Computed values

Task: estimate the GGA-PBEsol result for Co$_2$NiAl$_3$ in No. 123.
Answer: density of states within about 0.4 eV of the Fermi level 0.539 states/eV per atom

Q: What does PET-MAD-S 1.6 (machine-learned potential) give for Sr$_2$NH in No. 164?
A: The lowest optical phonon at the zone centre (negative if imaginary) is 107.2 cm⁻¹.

Task: estimate the r²SCAN result for Cd$_2$Sn$_2$AsSb$_3$ in No. 5 (remark: without LO-TO splitting).
Answer: top optical phonon 207 cm⁻¹

Task: estimate the GGA-PBEsol result for Ti$_2$S in No. 194.
Answer: lowest optical phonon at the zone centre (negative if imaginary) 110.6 cm⁻¹